Computed values

At the HISS level, an O vacancy near the interface of amorphous SiO2 on β-Ga2O3(-201) (5.7 Å into the amorphous SiO2 from interface 1, at a site bonded to 2 Si) (remark: one site in one model; not converged with the cell's size; the same calculation in HSE06 missed its lab check) shows a (+2/0) charge transition level above the VBM of β-Ga<sub>2</sub>O<sub>3</sub> of 2.48 eV.